{"formula": "Ti3NbCo8", "sg": "P-4m2", "case": "+1% uniaxial strain along [110]", "xc": "PET-OMat-S (machine-learned potential)", "volume per atom [Å^3/atom]": 12.4}
{"formula": "Sr₂TiRuO₆", "sg": "P4/mmm", "xc": "PBEsol", "remark": "doubtful", "spin polarisation near the Fermi level [%]": 21.76, "maximum site-projected spin moment [Bohr magnetons]": 0.462}
{"formula": "Ta7TiC8", "sg": "Pmmm", "case": "-0.8% biaxial strain in the (001) plane", "xc": "PBE", "volume per atom [Å^3/atom]": 11.0}
{"formula": "Li₂CdZnF₆", "sg": "R3", "case": "-1.5% biaxial strain in the (11-20) plane", "xc": "vdW-DF2", "volume per atom [Å^3/atom]": 11.5}
{"formula": "ZrVSiGe", "sg": "Pmm2", "xc": "revTPSS", "remark": "doubtful: it includes the strain energy of another functional's geometry", "heat of formation [eV atom⁻¹]": -0.50}
{"formula": "ZrGeSi₂O₈", "sg": "P2/m", "xc": "PBE", "Zr-site bond length averaged over the 6 nearest neighbours [Å]": 2.074}
{"formula": "hexagonal yttrium monoaluminate", "xc": "PBEsol", "calculated VBM–CBM gap [eV]": 3.61}
{"formula": "Bi₂FeAlSe₆", "sg": "R3", "xc": "PBEsol", "heat of formation [eV atom⁻¹]": -0.31}
{"formula": "Ga2AlAs3", "sg": "P3m1", "case": "-2.25% biaxial strain in the (0001) plane, other dimensions held", "xc": "PBEsol", "hole effective mass (harmonic mean over directions) [m_e]": 0.145, "strain-induced change in total energy [meV atom⁻¹]": 13.96, "average in-plane stress (σxx + σyy)/2 (tensile > 0) [GPa]": -4.447}
{"formula": "Sr₂Pd₅Cd₅", "sg": "P-6m2", "case": "+1.2% biaxial strain in the (0001) plane", "xc": "PBE", "volume per atom [Å^3/atom]": 22.4}
{"formula": "Cd₂SSe", "sg": "P4/nmm", "xc": "PBEsol", "remark": "doubtful", "N(E) within ~0.2 eV of EF [states/eV per atom]": 0.114}
{"formula": "Y2ScInN4", "sg": "R3m", "xc": "PET-OMat-S+D3(BJ) (machine-learned potential)", "remark": "without LO-TO splitting", "highest Γ-point phonon frequency [1/cm]": 592}
{"formula": "TaNbP2", "sg": "Imm2", "case": "+2.4% biaxial strain in the (010) plane, other dimensions held", "xc": "PBE", "remark": "without LO-TO splitting", "highest Γ-point phonon frequency [1/cm]": 369}
{"formula": "Ni₂AuSn", "sg": "Cmcm", "case": "+2.4% biaxial strain in the (001) plane, other dimensions held", "xc": "vdW-DF-C09", "N(E) within ~0.2 eV of EF [states/eV per atom]": 0.587}
{"formula": "CuAu-ordered Ga₂AsSb", "sg": "P-4m2", "xc": "LDA", "remark": "without LO-TO splitting", "highest Γ-point phonon frequency [1/cm]": 244}
{"formula": "TaSi₃C₄", "sg": "Pm", "xc": "PBEsol", "volume per atom [Å^3/atom]": 15.6}
{"formula": "In₂GaAlO₆", "sg": "P-6m2", "case": "+2% biaxial strain in the (11-20) plane, other dimensions held", "xc": "PBEsol", "average electron effective mass [m_e]": 0.21}
{"formula": "NiRh₂", "sg": "I4/mmm", "xc": "PBEsol", "N(E) within ~0.2 eV of EF [states/eV per atom]": 1.728, "average Fermi velocity [10⁵ m/s]": 3.460, "unscreened plasma energy averaged over polarisation directions [eV]": 7.557, "in-plane Drude plasma frequency [eV]": 7.512, "ωp ∥ c [eV]": 7.646, "direction-averaged ρλ [10⁻¹⁶ Ω m²]": 3.831}
{"formula": "Hf₃ZrTiN₅", "sg": "Imm2", "case": "+1.5% biaxial strain in the (001) plane", "xc": "SevenNet-l3i5 (machine-learned potential)", "volume per atom [Å^3/atom]": 11.7}
{"formula": "In₂GaBN₄", "sg": "Pm", "xc": "PBEsol", "hole effective mass (harmonic mean over directions) [m_e]": 0.261}
{"formula": "PtAl2", "sg": "I4/mmm", "case": "-3% biaxial strain in the (001) plane, other dimensions held", "xc": "LDA", "N(E) within ~0.2 eV of EF [states/eV per atom]": 0.228, "average Fermi velocity [10⁵ m/s]": 9.586}
{"formula": "ScSb3STe5", "sg": "R3m", "xc": "PBE+D3(BJ)", "average electron effective mass [m_e]": 0.22}
{"formula": "CuAlO2", "sg": "R3m", "xc": "SevenNet-l3i5 (machine-learned potential)", "remark": "doubtful: the cell is unstable against strain in DFT", "elastic stiffness constant C44 [GPa]": 8.31}
{"formula": "Li6CSe", "sg": "R-3m", "xc": "PBEsol", "volume per atom [Å^3/atom]": 11.5}
{"formula": "HfZrNb₂O₈", "sg": "Pmm2", "case": "+2.25% biaxial strain in the (001) plane", "xc": "PBE", "strain-induced change in total energy [meV atom⁻¹]": 17.95, "average in-plane stress (σxx + σyy)/2 (tensile > 0) [GPa]": 11.48}
{"formula": "15R-zinc monosulfide", "xc": "PBE", "remark": "doubtful: it includes the strain energy of another functional's geometry", "heat of formation [eV atom⁻¹]": -0.79, "measured": "ZnS (phase not stated): formation enthalpy = -202.9 kJ/mol (298 K)"}
{"formula": "RbLaS₂", "sg": "R-3m", "case": "+2.4% biaxial strain in the (10-10) plane", "xc": "r2SCAN", "strain-induced change in total energy [meV atom⁻¹]": 8.054, "average in-plane stress (σxx + σyy)/2 (tensile > 0) [GPa]": 1.684}
{"formula": "Cs4BiTaF12", "sg": "P-3m1", "case": "-3% uniaxial strain along [1-100], other dimensions held", "xc": "PBE", "calculated VBM–CBM gap [eV]": 2.67}
{"formula": "dicesium oxide", "case": "atomically thin sheet", "xc": "PBE", "E_vac − E_CBM [eV]": 1.15}
{"formula": "delafossite CuTaN2", "sg": "R-3m", "case": "-1.2% biaxial strain in the (0001) plane", "xc": "r2SCAN", "strain-induced change in total energy [meV atom⁻¹]": 5.135, "average in-plane stress (σxx + σyy)/2 (tensile > 0) [GPa]": -5.273}
{"formula": "lead zirconate titanate 50/50", "sg": "P4/mmm", "xc": "PBEsol", "VRH shear modulus G [GPa]": 89.33, "Young's modulus (Voigt–Reuss–Hill average) [GPa]": 229.8, "elastic stiffness constant C11 [GPa]": 298.3, "elastic stiffness constant C12 [GPa]": 136.2, "elastic stiffness constant C13 [GPa]": 106.7, "measured": "PbZr0.5Ti0.5O3 (alloy): shear modulus = 30 GPa (ceramic, sample possibly porous)"}
{"formula": "Al₃PAsSb", "sg": "Cm", "xc": "PET-OMat-S (machine-learned potential)", "volume per atom [Å^3/atom]": 24.6}